Calculated properties

Formula	Space group	Theory	Remark	ΔE_mix vs. I-42m BaSrHf2O6 and I-42m BaSrTi2O6 [meV atom⁻¹]
BaSrHfTiO6	I-4	LDA+U	doubtful: it includes the strain energy of another functional's geometry	4.29